DFT results

We ran r²SCAN+rVV10 on the reaction O-H* + ZnEt2 → O-ZnEt* + C2H6 (ZnEt2 = diethylzinc) on amorphous HfO2 surface with an OH density of 6.7 nm⁻² (simulation cell cross-section 1.19 nm²) (remark: one patch of a glass that a learned potential made) and found that its H–C separation at the saddle point for the bond that forms is 1.45 Å, its Zn–O separation at the saddle point for the bond that forms is 2.64 Å, its dTS(O–H) of the bond cleaved in the reaction is 1.21 Å, its dTS(Zn–C) of the bond cleaved in the reaction is 2.11 Å, its lower limit of the transition-state imaginary frequency is 1017 cm⁻¹ and its ZPE contribution to the energy of the transition state measured from the separated reactants is -0.06 eV.

When the reaction Hf(MeCp)2Me2 → C14H19Hf* + H* (by C-H scission; Hf(MeCp)2Me2 = dimethylbis(methylcyclopentadienyl)hafnium) on amorphous MoO3 with an OH density of 4.1 nm⁻², as a model of native Mo oxide (lateral cell area 1.46 nm², under 10 Pa of gas) is calculated with transition-state theory on r²SCAN+rVV10 (remark: this method missed its lab check on sticking probabilities; a higher saddle may lie on the way; an unconfirmed saddle; an upper limit; one patch of a glass that a learned potential made; other bonds change too; with estimated vibrations), the log10 of the net rate per site in s⁻¹ at 150 °C, for this reaction in the absence of competing ones is -12.1, the log10 of the net rate per site in s⁻¹ at 250 °C, for this reaction in the absence of competing ones is -10.1, the log10 of the net rate per site in s⁻¹ at 350 °C, for this reaction in the absence of competing ones is -8.8 and the log10 of the net rate per site in s⁻¹ at 450 °C, for this reaction in the absence of competing ones is -8.2.